Hf2Ta2Al3 [P6/mmm], (0001) surface, slab: large / DFT (r2SCAN) / adsorption energy of S by r2SCAN -4.20 eV